Relaxed structures from a DFT study of the P vacancy at the In core of the 30° Shockley partial in InP (F-43m)

They can include metastable forms and reference structures, such as a clean host or a free molecule. Learned potentials proposed many of the starting structures, and made any amorphous part.

The defect in the perfect supercell (In288P287, charge +1), relaxed in r2SCAN:
575
Lattice="21.7031 -20.4618 0 21.7031 20.4618 0 0 0 16.707" pbc="T T T"
P 21.704 -17.904 0
In 24.119 -17.052 0
P 16.876 -14.505 -0.001
P 24.113 -14.495 0
In 19.288 -13.645 0.001
In 26.525 -13.644 0.002
P 12.057 -11.091 -0.001
P 19.287 -11.087 0
P 26.521 -11.087 0.002
In 14.467 -10.233 0
In 21.698 -10.232 0.002
In 28.932 -10.24 0.005
P 14.467 -7.675 0
P 21.698 -7.674 0.001
P 28.917 -7.685 0.007
In 9.647 -6.823 0
In 16.878 -6.819 0.001
In 24.108 -6.822 0.002
In 31.316 -6.832 0.001
P 9.647 -4.265 0
P 16.879 -4.261 0.001
P 24.113 -4.264 0
In 4.828 -3.412 0
In 12.058 -3.409 0.001
In 19.289 -3.406 0.001
In 26.523 -3.414 0.001
P 4.826 -0.854 0
P 12.058 -0.851 0.001
P 40.998 -0.852 0.001
P 19.289 -0.848 0.001
In 0.011 0.003 0
In 7.239 0.001 0
In 14.468 0.005 0.001
In 21.7 0.002 0
In 36.135 -0.024 0.016
P 7.236 2.559 0.001
P 14.467 2.564 0.002
P 21.701 2.56 0.002
In 9.647 3.415 0.001
In 16.877 3.421 0.003
In 24.112 3.41 0
In 38.577 3.4 0.004
P 9.646 5.975 0.003
P 16.875 5.983 0.004
P 24.113 5.967 0.003
In 12.056 6.83 0.004
In 19.29 6.822 0.005
In 26.525 6.817 0
P 12.053 9.392 0.009
P 19.291 9.381 0.01
P 26.526 9.375 0.002
In 21.705 10.227 0.005
In 28.939 10.224 0
P 21.705 12.787 0.006
P 28.939 12.782 0.001
In 16.87 13.603 0.012
In 24.119 13.638 0.003
P 24.117 16.197 0.001
In 19.329 17.057 0.012
P 38.601 -4.288 0.052
P 34.963 -4.283 2.026
In 32.591 -0.099 2.017
In 20.501 -17.049 2.089
P 20.497 -14.494 2.088
P 27.731 -14.495 2.09
In 15.672 -13.646 2.087
In 22.909 -13.641 2.089
P 15.672 -11.089 2.087
P 22.906 -11.084 2.089
P 30.14 -11.085 2.094
In 18.083 -10.231 2.089
In 25.317 -10.232 2.09
In 32.548 -10.226 2.099
P 10.851 -7.678 2.089
P 18.083 -7.674 2.089
P 25.314 -7.674 2.091
P 32.557 -7.67 2.085
In 13.262 -6.821 2.089
In 20.493 -6.818 2.09
In 27.723 -6.824 2.095
In 34.98 -6.834 2.126
P 6.03 -4.267 2.089
P 13.262 -4.263 2.089
P 20.495 -4.26 2.09
P 27.76 -4.267 2.072
In 8.442 -3.412 2.089
In 15.673 -3.407 2.089
In 22.907 -3.41 2.089
In 30.183 -3.423 2.059
In 37.353 -3.408 2.119
P 1.208 -0.854 2.088
P 8.442 -0.854 2.089
P 22.907 -0.852 2.089
P 30.156 -0.87 2.066
P 37.383 -0.857 2.084
P 15.673 -0.849 2.09
In 3.623 -0.001 2.089
In 10.853 0.002 2.089
In 18.083 0.007 2.09
In 25.317 -0.001 2.085
In 39.793 0.003 2.091
P 32.573 2.481 2.054
P 3.618 2.556 2.089
P 10.852 2.561 2.09
P 18.081 2.566 2.091
P 25.318 2.556 2.087
P 39.791 2.556 2.088
In 6.031 3.409 2.09
In 13.262 3.416 2.09
In 20.494 3.413 2.091
In 27.729 3.406 2.083
In 34.961 3.396 2.081
P 13.261 5.976 2.091
P 20.494 5.971 2.094
P 27.732 5.963 2.087
P 34.965 5.953 2.083
In 8.439 6.819 2.093
In 15.667 6.84 2.089
In 22.907 6.819 2.091
In 30.145 6.809 2.085
P 15.661 9.405 2.086
P 22.908 9.378 2.094
P 30.144 9.367 2.088
In 18.081 10.228 2.098
In 25.321 10.227 2.091
In 32.554 10.226 2.087
P 18.084 12.788 2.103
P 25.321 12.785 2.092
In 20.5 13.633 2.094
In 27.734 13.636 2.09
P 20.504 16.193 2.101
In 22.919 17.052 2.091
In 33.757 -3.421 4.124
In 31.364 3.371 4.143
P 21.705 -17.904 4.176
In 24.118 -17.051 4.177
P 16.881 -14.494 4.175
P 24.113 -14.495 4.177
In 19.292 -13.639 4.176
In 26.525 -13.643 4.178
P 12.057 -11.092 4.174
P 19.29 -11.082 4.177
P 26.522 -11.086 4.179
In 14.467 -10.233 4.175
In 21.701 -10.229 4.178
In 28.932 -10.236 4.18
P 14.467 -7.675 4.177
P 21.7 -7.671 4.178
P 28.935 -7.678 4.179
In 9.646 -6.824 4.177
In 16.878 -6.818 4.177
In 24.11 -6.82 4.178
In 31.348 -6.834 4.172
P 9.646 -4.266 4.178
P 16.879 -4.26 4.178
P 24.125 -4.262 4.171
P 31.354 -4.276 4.165
P 38.586 -4.269 4.182
In 4.827 -3.414 4.178
In 12.057 -3.41 4.177
In 19.289 -3.404 4.178
In 26.54 -3.414 4.16
P 4.825 -0.856 4.177
P 12.057 -0.852 4.178
P 26.535 -0.857 4.167
P 33.772 -0.869 4.152
P 40.999 -0.853 4.176
P 19.288 -0.845 4.18
In 0.006 0.002 4.177
In 7.237 -0.002 4.178
In 14.467 0.004 4.178
In 21.7 0.003 4.177
In 28.947 -0.01 4.157
In 36.176 0.001 4.17
P 28.944 2.546 4.164
P 7.234 2.556 4.178
P 14.466 2.563 4.179
P 21.7 2.561 4.18
P 36.175 2.555 4.17
In 9.646 3.408 4.179
In 16.875 3.422 4.179
In 24.112 3.41 4.176
In 38.585 3.413 4.175
P 31.357 5.935 4.162
P 9.643 5.966 4.18
P 16.871 5.983 4.18
P 24.112 5.968 4.18
In 12.053 6.819 4.182
In 19.287 6.822 4.183
In 26.525 6.817 4.176
In 33.759 6.813 4.17
P 12.053 9.378 4.183
P 19.287 9.381 4.187
P 26.525 9.374 4.179
In 14.465 10.223 4.193
In 21.701 10.228 4.183
In 28.939 10.223 4.176
P 14.47 12.779 4.212
P 21.701 12.787 4.185
P 28.937 12.781 4.178
In 16.878 13.634 4.193
In 24.116 13.637 4.18
P 24.116 16.195 4.18
In 19.293 17.054 4.183
P 34.969 -4.269 6.231
In 30.142 -3.414 6.247
In 32.554 -0.006 6.235
In 20.502 -17.048 6.264
P 20.498 -14.492 6.265
P 27.73 -14.496 6.267
In 15.675 -13.638 6.263
In 22.91 -13.64 6.266
P 15.674 -11.083 6.264
P 22.906 -11.083 6.266
P 30.139 -11.086 6.268
In 18.085 -10.228 6.265
In 25.317 -10.232 6.267
P 10.852 -7.679 6.265
P 18.084 -7.67 6.266
P 25.318 -7.674 6.266
P 32.549 -7.678 6.268
In 13.262 -6.821 6.265
In 20.495 -6.817 6.266
In 27.728 -6.825 6.264
In 34.957 -6.828 6.29
P 6.029 -4.269 6.267
P 13.263 -4.263 6.266
P 20.5 -4.258 6.264
P 27.734 -4.267 6.258
In 8.441 -3.413 6.266
In 15.673 -3.406 6.266
In 22.913 -3.409 6.259
In 37.378 -3.409 6.264
P 1.21 -0.854 6.264
P 8.44 -0.855 6.266
P 22.912 -0.851 6.262
P 30.147 -0.859 6.253
P 37.384 -0.854 6.255
P 15.672 -0.847 6.267
In 3.623 -0.001 6.265
In 10.852 -0.001 6.267
In 18.081 0.012 6.268
In 25.324 -0.002 6.255
In 39.795 0.006 6.261
P 32.561 2.547 6.251
P 3.618 2.556 6.265
P 10.85 2.557 6.268
P 18.078 2.574 6.273
P 25.324 2.555 6.261
P 39.792 2.56 6.262
In 6.03 3.409 6.266
In 13.261 3.412 6.269
In 20.493 3.414 6.269
In 27.736 3.403 6.254
In 34.968 3.413 6.255
P 13.26 5.971 6.271
P 20.491 5.973 6.273
P 27.735 5.96 6.26
P 34.968 5.967 6.261
In 8.438 6.818 6.268
In 15.671 6.823 6.277
In 22.905 6.82 6.269
In 30.15 6.802 6.252
P 15.669 9.382 6.285
P 22.904 9.379 6.272
P 30.147 9.362 6.26
In 10.847 10.225 6.271
In 18.082 10.229 6.277
In 25.319 10.227 6.268
In 32.555 10.225 6.263
P 18.084 12.789 6.282
P 25.317 12.785 6.27
In 20.497 13.638 6.274
In 27.732 13.635 6.267
P 20.497 16.197 6.268
In 22.912 17.051 6.267
P 31.348 -4.268 8.344
In 26.521 -3.411 8.342
In 33.75 -3.406 8.302
P 26.527 -0.855 8.348
P 33.764 -0.853 8.334
P 41.002 -0.851 8.347
In 28.935 -0.001 8.338
In 36.172 0.014 8.327
P 28.94 2.553 8.347
P 36.175 2.564 8.345
In 24.115 3.408 8.35
In 31.349 3.404 8.337
In 38.589 3.417 8.347
P 31.353 5.959 8.349
In 26.528 6.815 8.35
In 33.762 6.819 8.35
P 21.706 -17.903 8.352
In 24.119 -17.05 8.353
P 16.882 -14.491 8.351
P 24.114 -14.494 8.354
In 19.294 -13.637 8.352
In 26.526 -13.643 8.355
P 12.058 -11.087 8.353
P 19.291 -11.081 8.354
P 26.523 -11.084 8.355
In 14.468 -10.23 8.353
In 21.702 -10.228 8.354
In 28.933 -10.236 8.355
P 14.468 -7.673 8.354
P 21.701 -7.671 8.354
P 28.933 -7.676 8.355
In 9.647 -6.825 8.354
In 16.879 -6.817 8.354
In 24.112 -6.822 8.354
In 31.341 -6.829 8.351
P 9.647 -4.266 8.354
P 16.881 -4.259 8.354
P 24.113 -4.263 8.351
P 38.582 -4.264 8.356
In 4.825 -3.414 8.355
In 12.058 -3.409 8.355
In 19.292 -3.404 8.352
P 4.824 -0.856 8.354
P 12.057 -0.851 8.356
P 19.291 -0.846 8.354
In 0.01 0.003 8.351
In 7.237 -0.002 8.355
In 14.468 0.006 8.356
In 21.703 0.002 8.351
P 7.234 2.556 8.355
P 14.466 2.566 8.359
P 21.703 2.56 8.354
In 9.646 3.41 8.356
In 16.873 3.429 8.365
P 9.643 5.968 8.357
P 16.867 5.993 8.379
P 24.116 5.966 8.354
In 12.054 6.821 8.358
In 19.285 6.825 8.363
P 12.054 9.38 8.361
P 19.283 9.385 8.37
P 26.528 9.373 8.353
In 14.463 10.234 8.374
In 21.698 10.229 8.362
In 28.942 10.219 8.35
P 14.46 12.796 8.387
P 21.696 12.789 8.366
P 28.94 12.778 8.353
In 16.875 13.636 8.368
In 24.112 13.637 8.359
P 24.113 16.195 8.356
In 19.293 17.055 8.351
In 20.506 -17.045 10.44
P 20.499 -14.49 10.441
P 27.731 -14.494 10.444
In 15.676 -13.639 10.44
In 22.911 -13.639 10.443
P 15.674 -11.083 10.442
P 22.907 -11.082 10.443
P 30.138 -11.083 10.446
In 10.852 -10.235 10.441
In 18.085 -10.228 10.442
In 25.319 -10.232 10.444
In 32.547 -10.234 10.445
P 10.852 -7.677 10.442
P 18.084 -7.671 10.442
P 25.317 -7.674 10.444
P 32.548 -7.673 10.444
In 13.263 -6.82 10.442
In 20.494 -6.817 10.442
In 27.728 -6.829 10.442
P 6.031 -4.268 10.442
P 13.264 -4.262 10.443
P 20.496 -4.259 10.442
P 27.718 -4.269 10.439
P 34.985 -4.276 10.413
In 8.443 -3.411 10.443
In 15.675 -3.407 10.442
In 22.907 -3.409 10.441
In 30.113 -3.407 10.409
In 37.386 -3.374 10.424
P 1.208 -0.854 10.441
P 8.442 -0.853 10.443
P 22.908 -0.852 10.441
P 30.141 -0.855 10.435
P 15.674 -0.848 10.444
P 37.392 -0.834 10.415
In 3.623 0 10.442
In 10.853 0.004 10.444
In 18.084 0.007 10.443
In 25.318 0 10.437
In 32.542 0.012 10.406
In 39.81 0.015 10.43
P 3.619 2.557 10.442
P 10.853 2.564 10.445
P 18.084 2.566 10.447
P 25.321 2.556 10.44
P 32.559 2.559 10.436
P 39.794 2.566 10.437
In 6.031 3.41 10.443
In 13.263 3.421 10.447
In 20.497 3.412 10.443
In 27.731 3.408 10.436
In 34.971 3.413 10.434
P 20.496 5.971 10.447
P 27.733 5.963 10.44
P 34.968 5.966 10.44
In 8.439 6.82 10.445
In 22.909 6.818 10.443
In 30.146 6.81 10.44
P 22.91 9.377 10.446
P 30.146 9.368 10.442
In 25.323 10.226 10.442
P 25.322 12.784 10.444
In 27.736 13.635 10.442
P 20.494 16.195 10.44
In 22.914 17.052 10.444
In 34.963 -6.846 10.489
P 13.26 5.983 10.451
In 15.66 6.864 10.469
P 15.644 9.438 10.498
In 18.074 10.235 10.457
P 18.068 12.797 10.466
In 20.489 13.635 10.456
In 33.58 -3.311 12.253
P 21.705 -17.903 12.53
In 24.12 -17.05 12.531
P 16.879 -14.494 12.529
P 24.115 -14.493 12.532
In 19.292 -13.639 12.529
In 26.527 -13.642 12.533
P 12.057 -11.09 12.53
P 19.289 -11.083 12.531
P 26.524 -11.084 12.534
In 14.468 -10.232 12.531
In 21.7 -10.23 12.531
In 28.935 -10.234 12.537
P 14.468 -7.675 12.531
P 21.699 -7.672 12.531
P 28.931 -7.675 12.536
In 31.348 -6.859 12.543
In 9.647 -6.823 12.531
In 16.878 -6.819 12.531
In 24.109 -6.821 12.531
P 9.647 -4.265 12.531
P 16.879 -4.261 12.531
P 24.112 -4.263 12.53
P 31.296 -4.288 12.535
P 38.578 -4.276 12.508
In 4.829 -3.412 12.53
In 12.058 -3.409 12.531
In 19.29 -3.406 12.531
In 26.52 -3.409 12.532
P 4.827 -0.854 12.53
P 12.058 -0.85 12.532
P 26.523 -0.854 12.527
P 19.289 -0.848 12.531
P 33.768 -0.827 12.532
P 40.998 -0.85 12.525
In 0.013 0.004 12.53
In 7.239 0.002 12.531
In 14.469 0.005 12.532
In 21.701 0.002 12.53
In 28.93 0 12.526
In 36.193 0.008 12.491
P 7.238 2.561 12.532
P 14.468 2.565 12.534
P 21.702 2.559 12.532
P 28.936 2.553 12.526
P 36.172 2.556 12.528
In 9.649 3.419 12.533
In 16.877 3.422 12.534
In 24.113 3.409 12.529
In 31.347 3.396 12.532
In 38.586 3.415 12.523
P 9.649 5.98 12.535
P 16.876 5.984 12.539
P 24.115 5.967 12.531
P 31.352 5.953 12.53
In 12.059 6.839 12.539
In 19.291 6.823 12.536
In 26.526 6.817 12.529
In 33.76 6.816 12.53
P 12.054 9.405 12.541
P 19.291 9.382 12.538
P 26.527 9.374 12.531
In 21.705 10.227 12.535
In 28.94 10.224 12.53
P 21.705 12.787 12.536
P 28.939 12.782 12.531
In 24.119 13.638 12.532
P 24.117 16.196 12.531
In 19.319 17.059 12.529
In 14.434 10.333 12.595
In 16.845 13.616 12.556
P 14.386 12.935 12.678
In 20.502 -17.05 14.618
P 20.494 -14.495 14.619
P 27.74 -14.485 14.621
In 15.673 -13.644 14.619
In 22.908 -13.642 14.62
P 15.672 -11.088 14.619
P 22.904 -11.085 14.62
P 30.16 -11.058 14.624
In 10.852 -10.235 14.619
In 18.083 -10.231 14.619
In 25.316 -10.234 14.621
In 32.575 -10.19 14.631
P 10.852 -7.677 14.619
P 18.083 -7.674 14.62
P 25.313 -7.676 14.62
P 32.586 -7.616 14.638
In 13.262 -6.821 14.619
In 20.493 -6.819 14.62
In 27.722 -6.827 14.625
P 6.031 -4.267 14.619
P 13.263 -4.263 14.619
P 20.495 -4.261 14.62
P 27.729 -4.269 14.618
In 8.443 -3.411 14.619
In 15.674 -3.407 14.62
In 22.906 -3.41 14.619
In 37.676 -3.319 14.645
P 1.211 -0.852 14.618
P 8.442 -0.852 14.619
P 22.906 -0.852 14.618
P 30.14 -0.858 14.612
P 15.673 -0.849 14.62
P 37.363 -0.83 14.614
In 3.626 0.003 14.619
In 10.854 0.003 14.62
In 18.083 0.007 14.62
In 25.316 0 14.617
In 39.816 0.013 14.617
P 32.56 2.528 14.617
P 3.623 2.561 14.619
P 10.853 2.563 14.621
P 18.082 2.566 14.621
P 25.318 2.556 14.618
P 39.785 2.561 14.616
In 6.036 3.417 14.62
In 13.263 3.418 14.621
In 20.495 3.412 14.62
In 27.729 3.408 14.617
In 34.963 3.403 14.62
P 13.261 5.979 14.624
P 20.497 5.971 14.623
P 27.732 5.964 14.618
P 34.966 5.957 14.617
In 8.449 6.839 14.622
In 15.668 6.84 14.624
In 22.909 6.819 14.621
In 30.144 6.811 14.618
P 15.669 9.406 14.631
P 22.91 9.377 14.623
P 30.145 9.369 14.619
In 18.089 10.23 14.628
In 25.323 10.227 14.62
P 18.087 12.791 14.628
P 25.322 12.786 14.621
In 20.503 13.635 14.624
In 27.735 13.637 14.62
P 20.501 16.196 14.621
In 22.92 17.053 14.619
In 30.13 -3.409 14.652
In 32.553 -0.028 14.654
In 34.888 -6.425 14.769
In 33.931 -3.701 16.419
P 33.802 -1.058 16.632
P 31.412 -4.282 16.675
P 26.523 -0.857 16.704
In 28.93 -0.003 16.701
P 36.167 2.531 16.702
P 28.938 2.552 16.702
In 31.352 3.393 16.705
P 31.352 5.95 16.704
In 33.759 6.814 16.705
In 14.449 10.27 16.701
P 14.439 12.843 16.7
